Calculated properties

PBE+D3(BJ) gives Ga4SeS3 (P3m1) (+3.6% biaxial strain in the (0001) plane, other dimensions held) a calculated band gap of 0.7 eV.
DFT-PBEsol predicts that tetragonal LaSi2NbO8 (I-4m2) has a calculated band gap of 2.3 eV.
DFT (r2SCAN) gives tetragonal NiRu (P4/mmm) (+1.5% axial strain in the [100] direction) a calculated band gap of 0.0 eV.
HSE06@PBE gives trigonal Mo2SSe2Te (P3m1) (+1.5% equibiaxial strain in (0001), other strain components zero) a calculated band gap of 0.8 eV.